DFT results

TiMn<sub>2</sub>Al (Fm-3m) by PBEsol → electronic density of states near the Fermi level (within about 0.4 eV) 0.737 states/eV per atom, spin polarization ratio near the Fermi energy -73.36 %, max. atomic spin moment m<sub>s</sub> 1.739 μB, magnetocrystalline anisotropy K per atom (K > 0 for an easy axis) 0.000 meV/atom, magnetocrystalline anisotropy constant K (K > 0 for an easy axis) 0.000 MJ/m³, m<sub>L</sub> (most magnetic element) 0.028 μB
Sr<sub>2</sub>AuCu<sub>3</sub>Sn<sub>4</sub> (P-4m2) by r2SCAN → electronic density of states near the Fermi level (within about 0.4 eV) 0.401 states/eV per atom
CaPtPb<sub>2</sub>O<sub>6</sub> (Cmmm), neutral vacancy on the Pb sublattice, 30-atom cell by PBEsol → electronic density of states near the Fermi level (within about 0.4 eV) 0.545 states/eV per atom
V3C2 (P4/mbm) by LAK → electronic density of states near the Fermi level (within about 0.4 eV) 0.489 states/eV per atom
HfW<sub>3</sub>N<sub>2</sub> (P4mm), N-site C (next to 4 Hf and 2 W), 1 in 8 by AM05 → electronic density of states near the Fermi level (within about 0.4 eV) 0.352 states/eV per atom
β-W by r2SCAN → electronic density of states near the Fermi level (within about 0.4 eV) 0.384 states/eV per atom
GeBiTe<sub>3</sub> (P-1) by LDA → electronic density of states near the Fermi level (within about 0.4 eV) 0.572 states/eV per atom
Sr<sub>2</sub>CaAu (Pnma) by PBEsol → electronic density of states near the Fermi level (within about 0.4 eV) 0.930 states/eV per atom
Co<sub>4</sub>CuAl<sub>5</sub> (P4/mmm), Al-site Sn (site 1 of 3), 4% Sn by HSE06 → electronic density of states near the Fermi level (within about 0.4 eV) 0.275 states/eV per atom
Au<sub>2</sub>Ga<sub>5</sub> (C2/c) by PBEsol → electronic density of states near the Fermi level (within about 0.4 eV) 0.270 states/eV per atom
K<sub>3</sub>ZnF<sub>6</sub> (I4/m), neutral interstitial Li atom, 30-atom cell by LDA → electronic density of states near the Fermi level (within about 0.4 eV) 0.656 states/eV per atom
PdCoO<sub>2</sub> delafossite, Pd-site Hf, 1 in 7 by LDA → electronic density of states near the Fermi level (within about 0.4 eV) 0.342 states/eV per atom